Calculated properties

Within r2SCAN meta-GGA, a Si dangling bond (backed by three Si, a model of the Pb1 centre) near the interface of Si4O5N2 on Si(001) (1.0 Å into the Si from interface 2, total charge 0, reaction: Si• + NH3 → Si-NH2 + H) (remark: one path at one site in one model; the bonds that change differ from those named; the released atom ends up bonded, not free; not checked against measurements) is found to have an EFS − E(DB⁰) − E(NH3, gas) of 0.49 eV.